We ran CHGNet 0.3.0 (machine-learned potential) on AlGa3In2As6 in P3m1, No. 156 (+1% biaxial strain in the (0001) plane) and found that its atomic volume is 26 Å³/atom.
When Ruddlesden-Popper Sr2ZrO4 in I4/mmm (+1.6% biaxial strain in the (001) plane) is calculated with PET-MAD-S 1.6 (machine-learned potential), the atomic volume is 16 Å³/atom.